First-principles data

We ran PBEsol+D3 on Mg4SeO3 [Pm-3m] (remark: doubtful: the cell and its end members may not have kept one structure) and found that its mixing enthalpy with respect to Fm-3m MgO and Fm-3m MgSe is 520.4 meV atom⁻¹.